{"formula": "ScPoBr", "sg": "No. 59", "case": "neutral bromine monovacancy (VBr), supercell size: 24 atoms", "xc": "optB88-vdW", "calculated largest Eg near the Fermi energy [eV]": 0.359, "calculated electronic gap between occupied and empty levels [eV]": 0.000}